Computed values

substitutional Ru on the Ti site in amorphous Ti42Si8N50 (arithmetic mean over sites) was studied in RPBE on r²SCAN geometries (remark: not checked against measurements; a learned potential made the glass; some hops don't start from their lowest state; the electronic state varies in some hops; sites were chosen for an easy hop of the host's atom), where its hopping barrier to a neighbouring vacant Ti site equals 1.06 eV.
Within RPBE on r²SCAN geometries, Ag on Ti's site in amorphous Ti42Si8N50 (mean over sites) (remark: not checked against measurements; a learned potential made the glass; sites were chosen for an easy hop of the host's atom) is found to have a hopping barrier to a neighbouring vacant Ti site of 0.25 eV.
Within DFT-r2SCAN, Na on Ti's site in amorphous TiSi (mean over sites) (remark: not checked against measurements; a learned potential made the glass; only 2 sites gave a value; sites were chosen for an easy hop of the host's atom) is found to have a hopping barrier to a neighbouring vacant Ti site of 0.35 eV.
Within DFT-r2SCAN, substitutional Ir on the Ti site in amorphous Ti42C17N41 (arithmetic mean over sites) (remark: not checked against measurements; a learned potential made the glass; sites were chosen for an easy hop of the host's atom) is found to have a hopping barrier to a neighbouring vacant Ti site of 1.05 eV.